DFT results

Formula; Space group; Case; Theory; Remark; Defect formation energy [eV]
Rh₂PdSn; I4/mmm, tetragonal; V_Pd[0] defect, relative to the pure elements, supercell of 32 atoms; OFR2; doubtful: it includes the strain energy of another functional's geometry; 1.06
BaGaP₂O₈; C2/m, monoclinic; Gaᵢ[0] defect, relative to the pure elements, supercell of 36 atoms; MACE-MPA-0 (machine-learned potential); -; -4.51
Hf₂IrAl₃; P6₃/mmc, hexagonal; Al_Ir[0] defect, relative to the pure elements, supercell of 36 atoms; PBEsol; -; 1.46
Mn6N; C2/m; neutral N vacancy, 28-atom cell, Mn-rich; r2SCAN; doubtful: the cells may be in different spin or electronic states, so their differences needn't come from the stated change; 2.88
ceria (CeO₂); -; Nᵢ[0] defect, O-rich case, periodic cell with 24 atoms; r2SCAN; -; 4.99
Au₂Ag; I4/mmm, tetragonal; Bᵢ[0] defect, Ag-rich case, periodic cell with 27 atoms; r2SCAN; doubtful; 1.89
La2SeSTe4; -; neutral Se vacancy in a sheet, 32-atom cell, from the pure elements; PET-OMat-S (machine-learned potential); -; 3.00
YSc₅InN₇; Cm, monoclinic; V_N[0] defect (site 7 of 7), relative to the pure elements, supercell of 28 atoms; PBEsol; -; 3.69
PbSn₄Te₅; C2/m, monoclinic; V_Sn[0] defect (site 1 of 2), relative to the pure elements, supercell of 30 atoms; PBEsol; -; 0.93
WMo₅N₃; P3m1, trigonal; V_N[0] defect (site 3 of 3), relative to the pure elements, supercell of 36 atoms; r2SCAN; -; 1.48
Ti₄TaRu₃Cu₂; Cm, monoclinic; Ta_Ti[0] defect (site 4 of 4), relative to the pure elements, supercell of 30 atoms; r²SCAN+SOC; doubtful: it includes the strain energy of another functional's geometry; 0.75
Au4Ag7; P-6m2; neutral Au-on-Ag antisite (11-fold site), 33-atom cell, Au-rich; HSE06; doubtful: it includes the strain energy of another functional's geometry; 0.02
NbWSiC₃; P3m1, trigonal; Si_W[0] defect, relative to the pure elements, supercell of 24 atoms; PBEsol; -; -0.75
Hf3C2Sn; P63/mmc; neutral C vacancy, 36-atom cell, from the pure elements; PET-MAD-S 1.6 (machine-learned potential); -; 2.90
ZrTiIr₂Co₂Zn₂; P-4m2, tetragonal; V_Ir[0] defect, relative to the pure elements, supercell of 32 atoms; r2SCAN; -; 2.16
Mo₂Ru₄CuAl; R-3m, rhombohedral; V_Mo[0] defect, relative to the pure elements, supercell of 32 atoms; HSE06; doubtful: it includes the strain energy of another functional's geometry; 4.38
MoIn2SbO8; Cmmm; neutral O vacancy (next to 2 In and 1 Sb), 24-atom cell, from the pure elements; r²SCAN+D3(BJ); "not the ground state; doubtful: it includes the strain energy of another functional's geometry"; 3.58
cubic Rb₂TiF₆; -; Oᵢ[0] defect, relative to the pure elements, supercell of 36 atoms; r²SCAN+D3(BJ)-ATM; -; 2.59
Sr₂Pt₆BP; R-3m, rhombohedral; V_Sr[0] defect, relative to the pure elements, supercell of 30 atoms; OFR2; doubtful: it includes the strain energy of another functional's geometry; 4.08
WAs₂; C2/m, monoclinic; As_W[0] defect, As-rich case, periodic cell with 36 atoms; r²SCAN+rVV10; -; 2.20
ZrPd₅As; P4/mmm, tetragonal; V_Zr[0] defect, relative to the pure elements, supercell of 28 atoms; TM; doubtful: it includes the strain energy of another functional's geometry; 3.67
W₂CrS₄Se₂; P3m1, trigonal; Se_W[0] defect (site 2 of 2), relative to the pure elements, supercell of 36 atoms; PET-OMat-S (machine-learned potential); doubtful: it includes the strain energy of another functional's geometry; 6.04
Au3Ag3Al2; P-62m; neutral O interstitial, 24-atom cell, from the pure elements; HSE06; doubtful: it includes the strain energy of another functional's geometry; -1.29
La₂Cd₂PSbO₂; P4mm, tetragonal; Cd_Sb[0] defect, relative to the pure elements, supercell of 32 atoms; PET-OMat-S (machine-learned potential); -; 1.39
Pb₃SnS₄; Amm2, orthorhombic; S_Pb[0] defect (site 1 of 2), relative to the pure elements, supercell of 24 atoms; LDA; doubtful: it includes the strain energy of another functional's geometry; 2.49
HfV₆P₄; P-6m2, hexagonal; neutral vanadium antisite on the phosphorus site (9-fold site), relative to the pure elements, supercell of 33 atoms; r2SCAN; -; 4.46
NbMo₄SSe₉; -; V_Se[0] defect (site 2 of 5) in a sheet, relative to the pure elements, supercell of 30 atoms; HSE06; doubtful: it includes the strain energy of another functional's geometry; 2.91
Pb4SSe3; Imm2; neutral S vacancy, 32-atom cell, from the pure elements; PBEsol; -; 2.17
PbSi₂C₃; P3m1, trigonal; V_C[0] defect (site 4 of 6), relative to the pure elements, supercell of 36 atoms; PBEsol; -; 3.50
Ta₄V₃; P6/mmm, hexagonal; neutral vanadium antisite on the tantalum site (14-fold site), V-rich case, periodic cell with 28 atoms; HSE06; doubtful: it includes the strain energy of another functional's geometry; 0.12
Cd₃Zn₂SSe₄; Cm, monoclinic; Znᵢ[0] defect, relative to the pure elements, supercell of 30 atoms; PBEsol; -; 1.98
Ti₆FeIn₂; P-62m, hexagonal; Tiᵢ[0] defect, relative to the pure elements, supercell of 27 atoms; r2SCAN; -; 2.48